Crystal; Space group; Case; Method; Remark; Result
diamond cubic Si; Fd-3m; Pt at a substitutional site, N↑ − N↓ equivalent to 0 μB at q = 0 and 1 μB at q = -1; DD-r2SCAN; "the spin is unsure; such values missed their lab check"; "relaxation energy (charge 0, from the geometry of charge -1) 0.13 eV; Huang Rhys factor (charge 0, from the geometry of charge -1) 7.2; effective phonon energy (charge 0, along the 0/-1 configuration coordinate) 18 meV; relaxation energy (charge -1, from the geometry of charge 0) 0.14 eV; Huang Rhys factor (charge -1, from the geometry of charge 0) 10; effective phonon energy (charge -1, along the 0/-1 configuration coordinate) 13 meV"
β-Si3N4; -; N monovacancy adjacent to Ge substituting for Si, N site, CN = 3 (Si), d_avg = 1.74 Å, M = 0 μB (q = +1), 1 μB (q = 0), metastable at q = 0; r2SCAN; such values missed their lab check; "relaxation energy (charge +1, from the geometry of charge 0) 0.80 eV; Huang Rhys factor (charge +1, from the geometry of charge 0) 18; effective phonon energy (charge +1, along the +1/0 configuration coordinate) 36 meV; relaxation energy (charge 0, from the geometry of charge +1) 0.80 eV; Huang Rhys factor (charge 0, from the geometry of charge +1) 18; effective phonon energy (charge 0, along the +1/0 configuration coordinate) 36 meV"
monoclinic HfO2; P21/c; interstitial Ir, net spin 2 μB at charge +5 and 1 μB at charge +4; DD-r2SCAN; "an unsure charge correction; such values missed their lab check"; "relaxation energy (charge +5, from the geometry of charge +4) 0.90 eV; Huang Rhys factor (charge +5, from the geometry of charge +4) 23; effective phonon energy (charge +5, along the +5/+4 configuration coordinate) 31 meV; relaxation energy (charge +4, from the geometry of charge +5) 0.97 eV; Huang Rhys factor (charge +4, from the geometry of charge +5) 25; effective phonon energy (charge +4, along the +5/+4 configuration coordinate) 32 meV"
quartz (SiO2); P3221; Os substituting for Si, N↑ − N↓ equivalent to 1 μB at q = +1 and 0 μB at q = 0; HISS; "the spin is unsure; such values missed their lab check"; "relaxation energy (charge +1, from the geometry of charge 0) 1.18 eV; Huang Rhys factor (charge +1, from the geometry of charge 0) 41; effective phonon energy (charge +1, along the +1/0 configuration coordinate) 22 meV; relaxation energy (charge 0, from the geometry of charge +1) 1.22 eV; Huang Rhys factor (charge 0, from the geometry of charge +1) 34; effective phonon energy (charge 0, along the +1/0 configuration coordinate) 28 meV"